First-principles data

We ran r²SCAN on tetragonal Fe8Si (iron silicide) in I4/mmm, no. 139 (remark: doubtful: it relaxed to a cell whose proportions differ from the given one's by over 8%) and found that its lowest zone-center optical phonon frequency (negative if imaginary) is 108.2 1/cm.
When monoclinic ZrSnS4 (zirconium tin sulfide) in P21, no. 4 is calculated with GGA-PBEsol, the lowest zone-center optical phonon frequency (negative if imaginary) is 55.90 1/cm.
When YCu4As2 in P42/mnm is calculated with GGA-PBEsol, the lowest zone-center optical phonon frequency (negative if imaginary) is 79.78 1/cm.
We ran GGA-PBEsol on HfTiAsP in P-3m1 and found that its lowest zone-center optical phonon frequency (negative if imaginary) is 103.4 1/cm.
We ran GGA-PBEsol on monoclinic La2Ag2O5 (lanthanum silver oxide) in C2/m, no. 12 and found that its lowest zone-center optical phonon frequency (negative if imaginary) is 68.71 1/cm.
When In3PSb2 in Cm is calculated with MACE-MPA-0 (machine-learned potential), the lowest zone-center optical phonon frequency (negative if imaginary) is 38.13 1/cm.
We ran PET-OMAD-S (machine-learned potential) on Ru4RhAl5 in P4/mmm and found that its lowest zone-center optical phonon frequency (negative if imaginary) is 81.75 1/cm.
We ran GGA-PBEsol on RuSeTe in P21/c and found that its lowest zone-center optical phonon frequency (negative if imaginary) is 98.98 1/cm.
We ran r²SCAN on tetragonal FePt2Zn intermetallic in P4/mmm, no. 123 and found that its lowest zone-center optical phonon frequency (negative if imaginary) is 77.88 1/cm.
When InGa4AsSb4 in Cm is calculated with PET-MAD-S 1.6 (machine-learned potential), the lowest zone-center optical phonon frequency (negative if imaginary) is 45.28 1/cm.
When tetragonal Zr2RuZn intermetallic in P4/mmm, no. 123 is calculated with GGA-PBEsol, the lowest zone-center optical phonon frequency (negative if imaginary) is 112.5 1/cm.
When monoclinic Hf2Nb2C3 (hafnium niobium carbide) in C2/m, no. 12 is calculated with GGA-PBEsol, the lowest zone-center optical phonon frequency (negative if imaginary) is 140.7 1/cm.
When tetragonal RuGeSi in P4/nmm, no. 129 is calculated with GGA-PBEsol, the lowest zone-center optical phonon frequency (negative if imaginary) is 117.3 1/cm.
We ran optPBE-vdW on tetragonal La2BiTe (lanthanum bismuth telluride) in I41/amd, no. 141 and found that its lowest zone-center optical phonon frequency (negative if imaginary) is 44.37 1/cm.
We ran GGA-PBEsol on monoclinic Ba2GeBi2 in C2/m, no. 12 and found that its lowest zone-center optical phonon frequency (negative if imaginary) is 31.76 1/cm.
When orthorhombic ordered MgS0.2Se0.8 in Immm, no. 71 is calculated with GGA-PBEsol, the lowest zone-center optical phonon frequency (negative if imaginary) is 88.51 1/cm.
We ran PET-OMat-S+D3(BJ) (machine-learned potential) on InSiS3 in C2/m and found that its lowest zone-center optical phonon frequency (negative if imaginary) is 38.85 1/cm.
When monoclinic TiTa2Te4 (titanium tantalum telluride) in C2/m, no. 12 is calculated with PET-OMat-S (machine-learned potential), the lowest zone-center optical phonon frequency (negative if imaginary) is 66.68 1/cm.
We ran rVV10 on monoclinic InTaOBr4 in C2, no. 5 and found that its lowest zone-center optical phonon frequency (negative if imaginary) is 19.48 1/cm.
When orthorhombic Ti3Ru intermetallic in Immm, no. 71 is calculated with PET-OMAD-S (machine-learned potential), the lowest zone-center optical phonon frequency (negative if imaginary) is 155.9 1/cm.
When tetragonal InAu7Ge2 (indium gold germanide) in I4/mmm, no. 139 is calculated with GGA-PBEsol, the lowest zone-center optical phonon frequency (negative if imaginary) is 23.02 1/cm.
We ran GGA-PBEsol on tetragonal TiCoNiCu intermetallic in P4mm, no. 99 and found that its lowest zone-center optical phonon frequency (negative if imaginary) is 185.1 1/cm.
We ran SevenNet-l3i5 (machine-learned potential) on trigonal Pd7Ag2 intermetallic in P-31m, no. 162 and found that its lowest zone-center optical phonon frequency (negative if imaginary) is 67.86 1/cm.
When tetragonal Hf2Au3Cu intermetallic in P4mm, no. 99 is calculated with PET-MAD-S 1.6 (machine-learned potential), the lowest zone-center optical phonon frequency (negative if imaginary) is 56.94 1/cm.